formula  symmetry  case  theory  remark  result
amorphous In-Ga-Zn oxide (In:Ga:Zn = 2:3:1)  -  In atom (bonded to 5 O; 2.28 Å from the defect) at an O vacancy (charge 0; the missing O was bonded to 2 In, 1 Ga and 1 Zn; nearest metals Zn at 1.4 Å, In at 1.8 Å, In at 2.3 Å, Ga at 2.7 Å and Ga at 3.8 Å)  LAK on r2SCAN geometries  such values missed their lab check, which had only other elements; a learned potential made the glass  ¹¹⁵In quadrupolar coupling constant C_Q 205 MHz
non-crystalline InGaZnO4  -  O atom (bonded to 2 In and 2 Zn; 3.70 Å from the defect) at an O vacancy (charge +2; the missing O was bonded to 1 In and 2 Zn; nearest metals Zn at 2.0 Å, In at 2.2 Å, Zn at 2.4 Å, Ga at 2.7 Å and Ga at 2.7 Å)  HSE06 on r2SCAN geometries  such values missed their lab check; a learned potential made the glass  ¹⁷O quadrupolar coupling constant C_Q 4.17 MHz
the gas-phase reaction Hf(NMe2)(OMe)3 → Hf(NMe2)(OMe)2 + OMe  -  -  a collision-limit estimate on r2SCAN-D4//PBE0-D3(BJ)  not checked against measurements  log10 of an upper bound on the high-pressure rate constant in s⁻¹ at 300 °C -23.5
low quartz (SiO2)  -  As–Ga complex (As_{Si}–Ga_{Si}), charge +1, spin 1/2, about C1 symmetry, nucleus: O with 2 Si at 1.59 to 1.64 Å, 2.54 Å from the atom with the most spin  HSE06  HSE06, which gave the structure, may spread the hole too far  site-projected net spin of p character (PAW sphere) 0.052 electrons
gaseous Ni(dmap)2  -  name: bis(1-dimethylamino-2-propoxo)nickel  G0W0@ωB97X-D3(BJ)//ωB97X-D3(BJ)  not checked against measurements  binding energy of occupied level 1 counted down from the HOMO, degenerate levels counted once 7.0 eV; binding energy of occupied level 2 counted down from the HOMO, degenerate levels counted once 7.5 eV; binding energy of occupied level 3 counted down from the HOMO, degenerate levels counted once 8.1 eV; binding energy of occupied level 4 counted down from the HOMO, degenerate levels counted once 8.4 eV; binding energy of occupied level 5 counted down from the HOMO, degenerate levels counted once 8.8 eV; binding energy of occupied level 6 counted down from the HOMO, degenerate levels counted once 8.9 eV
aqueous-phase reaction in which peroxyacetic acid oxidizes the Si–H bond of the silicon model cluster Si(SiH3)(OH)2–H  -  explicit solvation by 3 extra waters, 1 molar etchant, oxidation in more than one elementary step  LC-ωPBE-D3(BJ)/SMD//B3LYP-D4  this method missed its lab check  G_rel of the intermediate (adduct, 25 °C, separated reactants as reference) 58.2 kJ/mol; G_rel of TS2 (H–O formation, Si–H and O–O scission, 25 °C, zero at isolated reactants) 116.5 kJ/mol
a-InGaO (In:Ga = 2:1)  -  O atom (bonded to 5 In; to 4 In without the defect; 3.93 Å from the defect) at interstitial H (charge +1; as a hydroxyl; nearest metals In at 2.5 Å, In at 2.6 Å, Ga at 2.6 Å, In at 3.0 Å and In at 3.3 Å)  HSE06 on r2SCAN geometries  such values missed their lab check; a learned potential made the glass  ¹⁷O quadrupolar coupling constant C_Q 3.07 MHz
diamond cubic Si  -  As–F complex (As_{Si}–F_{i}), spin state with total moment 0 μB for defect charge +2 and 1 μB for defect charge +1  r2SCAN  one charge is never the lowest (negative U); the pair isn't bound at some charges; from an extrapolated curve; such barriers missed their lab check, and real ones can be far lower  Marcus-theory energy barrier to electron capture, initial charge +2 0.12 eV; Marcus barrier for hole capture in charge state +1 0.15 eV
CHCCCHCO* dissociation to CHCCCHC* + O* at the (100) surface of iridium  -  -  rev-vdW-DF2  not checked against measurements  reaction energy for separately adsorbed reactants and products 0.31 eV
bixbyite In2O3  Ia-3  Al on In's site next to Si on In's site, charge +1, C1 symmetry, local vibrational mode: the 2nd highest of 8 found about its light atoms, mainly a stretch of O-Si  r2SCAN  the structure may be metastable in r2SCAN; the defect has a further local mode, which wasn't calculated  fraction of the mode's kinetic energy on one O atom 1.69 Å from the defect Si atom 0.58; fraction of the mode's kinetic energy localized on the defect's Si atom 0.22; fraction of the mode's kinetic energy on one O atom 1.70 Å from the defect Si atom 0.08; fraction of the mode's kinetic energy on one O atom 1.67 Å from the defect Si atom 0.07; vibration angle of the defect's Si atom from a ⟨110⟩ direction 9 degrees
silicon adatom on free-standing single-layer 1T-HfS2  -  -  dielectric-dependent range-separated hybrid r2SCAN  such values missed their lab check  (+2/+1) charge transition level above the VBM 1.93 eV; (+2/+1) charge transition level below the CBM 1.13 eV; ε(+2/+1) vs. vacuum -5.57 eV; (+1/0) charge transition level above the VBM 2.13 eV; (+1/0) charge transition level below the CBM 0.93 eV; ε(+1/0) vs. vacuum -5.37 eV
N on Ge's site with added H near the interface of pseudomorphic Si0.5Ge0.5 on Si(001)  -  3.1 Å from interface 1 on the Si0.5Ge0.5 side  r2SCAN  one site in one model; the passivant doesn't stay bonded at the defect; not checked against measurements  energy of reaction for passivation, with the atomic chemical potential fixed by H2 molecules and E_F at the centre of the Si0.5Ge0.5 band gap (negative if energy is released) -0.21 eV
bare Mo(110)  -  band of the symmetric C-H stretch of CH3 bonded to three Mo (one mode per cell) at the reacting site after the step AlMe3 → AlMe2* + Me*, 1.1 nm² cell  PBEsol  such values missed their lab check in r2SCAN+rVV10; the product may have lower forms  ω_harm 2625 cm^-1
HfZrO4  Pc  F on O's site next to F on O's site, polar orthorhombic phase, Hf and Zr in alternate (001) planes, charge -1, spin 1/2, on the O site with 1 Hf and 2 Zr at a mean 2.11 Å and the O site with 1 Hf and 2 Zr at a mean 2.11 Å, about C1 symmetry, nucleus: O with 2 Hf at 2.12 to 2.23 Å and 2 Zr at 2.12 to 2.26 Å, 3.85 Å from the atom with the most spin  HSE06  this charge is never the stable one  ¹⁷O hyperfine coupling (A_xx + A_yy + A_zz)/3 -9.94 MHz; ¹⁷O anisotropic HFCC A_aniso (A∥ = A_iso + 2A_aniso) -3.85 MHz; electric quadrupole interaction constant eQV_zz/h of O-17 -1.54 MHz; asymmetry of the EFG tensor 0.34; ∫(ρ↑ − ρ↓) dV over the atom's Voronoi cell 0.058 electrons; s contribution to the site's PAW-sphere spin magnetisation 0.001 electrons
bare Nb(110)  -  ordered monolayer of the thiol C12H26S (R-SH → RS* + ½ H2, R = dodecyl), 4.34 molecules per nm², 1 per cell  optB88-vdW on rev-vdW-DF2 geometries  not checked against measurements  SAM formation energy per molecule vs the unfunctionalized surface and gas-phase precursor (negative if exothermic) -4.01 eV
monoclinic HfO2  P21/c  Pd on Hf's site, charge +1, spin 1/2, about C1 symmetry  HSE06  -  summed spin population Σρ(Hf) -0.02 electrons; summed spin population Σρ(O) 0.97 electrons; summed spin population Σρ(Pd) 0.05 electrons
W substituting for Si at the coincidence interface of tetragonal WSi2(110) with Si-terminated 3C-SiC(111)  -  one antisite atom per 0.71 nm², matched at 4:9 surface cells, rotated by 0.2°, SiC strained by -1.7% and -2.5%  r2SCAN  not checked against measurements; an idealized interface, with no sites tried inside the SiC; includes a transfer of charge that parted faces wouldn't have  free-surface segregation energy from a substitutional site in bulk WSi2 (negative if bound) (antisite atom on the SiC fracture surface) -0.41 eV
Si0.5Ge0.5(100), with OH on each dimer's Si and H on its Ge, on alternate sides of the row  -  reaction O-H* + ZnEt2 → O-ZnEt* + C2H6 (first ligand exchange), 1.22 nm² cell  transition-state theory on RPBE//r2SCAN+rVV10  r2SCAN+rVV10 missed its lab check on barriers; one random arrangement of the alloy  decadic logarithm of the rate per available site in 1/s, from the gas phase over the barrier, at 1 Torr and 100 °C -14.4; decadic logarithm of the rate per available site in 1/s, from the gas phase over the barrier, at 1 Torr and 200 °C -11.4; decadic logarithm of the rate per available site in 1/s, from the gas phase over the barrier, at 1 Torr and 300 °C -9.4; decadic logarithm of the rate per available site in 1/s, from the gas phase over the barrier, at 1 Torr and 400 °C -8.0
C-type Sc2O3  -  vacancy on the O sublattice (V_{O}), spin state with total moment 1 μB for defect charge +1 and 0 μB for defect charge 0  DD-r2SCAN  such values missed their lab check  lattice relaxation energy in charge state +1, starting from the relaxed structure of charge state 0 0.90 eV; HR factor, q = +1, starting at the q = 0 geometry 16; energy of the effective phonon mode at charge +1, 1D configuration coordinate for the +1/0 transition 49 meV; lattice relaxation energy in charge state 0, starting from the relaxed structure of charge state +1 0.87 eV; HR factor, q = 0, starting at the q = +1 geometry 15; energy of the effective phonon mode at charge 0, 1D configuration coordinate for the +1/0 transition 48 meV
hydroxyl-terminated α-Al2O3(0001) (15.3 μ-OH/nm²)  -  band of the skeletal bend at C bonded to three C and Ru (mixed with the C-C stretch of CH2 bonded to two C; rock of CH3 bonded to C; the higher in wavenumber of 2 such; one mode per cell) at the reacting site after the step O-H* + Ru(EtCp)2 → O-Ru(EtCp)* + EtCpH, 1.4 nm² per periodic cell  PBEsol  not checked against measurements; the product may have lower forms  infrared band strength per cell for out-of-plane polarisation 12 km/mol
aqueous-phase F⁻-induced B–O cleavage of the borosilicate glass model B(OH)2–OSi(OH)3  -  microsolvated with 1 extra explicit H₂O, c(etchant) = 1 mol L⁻¹, associative mechanism, an alternative to the lowest path found  ωB97M-V/SMD//B3LYP-D4  this method missed its lab check; with so few waters the barrier may be far off  Gibbs free energy barrier at 25 °C (largest rise from the reactants or any preceding minimum) 91.6 kJ/mol
LiTaO3  R3c, no. 161  structure type LiNbO3, equal biaxial tensile strain parallel to (11-20), stress-free along the normal  r2SCAN  past the first instability in r2SCAN  length of the most stretched Li–O bond at 8% biaxial strain 2.575 Å; length of the most stretched Li–O bond at 10% biaxial strain 2.810 Å; length of the most stretched Li–O bond at 12% biaxial strain 2.982 Å; length of the most stretched Li–O bond at 14% biaxial strain 3.132 Å; length of the most stretched Li–O bond at 15.2% biaxial strain 3.210 Å; length of the most stretched Li–O bond at 16% biaxial strain 3.278 Å
NbAs  I41md, no. 109  freestanding 2.95-nm-thick (001)-oriented thin film, asymmetric slab of 20 atomic layers, ordered F adlayer (8.3 atoms/nm²) on the Nb-terminated top surface, 300 K, transport along the lower-conductivity in-plane <100> direction  PBEsol on rescaled r2SCAN geometries  not checked against measurements  G_ball/W 5.83 G₀/nm; ballistic conductance per unit cross-sectional area 0.155 ×10¹⁵ S/m²; bulk-normalized ballistic conductance per area 2.85; electrical conductivity normalized to the bulk value for the same constant relaxation time 1.87; ballistic conductance normalized to the clean-film value in the same crystallographic direction 0.656
clean anatase TiO2(101) surface  -  C atom (in C4F6; bonded to F and 2 C; one of 2 alike) of reacted hexafluorobutadiene (rearranged), coverage 0.86 × 10¹⁴ cm⁻²  r2SCAN+rVV10  other products may be lower  bond distance R(C–F) 1.32 Å; shortest C-C bond distance 1.34 Å; longest C-C bond distance 1.49 Å; vertical offset Δz from the highest non-H atom of the pre-adsorption surface 2.1 Å